Computed values

1. gas-phase oxidative addition NbHCp2 + NH3 → NbH2(NH2)Cp2: ωB97X-D3(BJ) Hirshfeld charge on Nb in the product 0.55 e